DFT results

| formula | system | method | normal translational energy of TiO2 at t = 8.41 fs [eV] | normal translational energy of TiO2 at t = 17.26 fs [eV] | normal translational energy of TiO2 at t = 28.59 fs [eV] | normal translational energy of TiO2 at t = 40.54 fs [eV] | normal translational energy of TiO2 at t = 56.41 fs [eV] | normal translational energy of TiO2 at t = 73.26 fs [eV] |
|---|---|---|---|---|---|---|---|---|
| O/TiN(100) at a coverage of 5.6 atoms/nm² on the initially bare surface | recoil ejection of TiO2 from the surface, outward-normal kick to the whole TiO2 group incl. shared ligands, 2 Ti-N and 2 O-Ti bonds to the surface, Ti 1.04 Å below the highest atom, 0.71 nm² cell, 0 K, one trajectory, 16.89 eV recoil | r2SCAN molecular dynamics | 14.44 | 10.78 | 7.58 | 5.60 | 4.03 | 2.99 |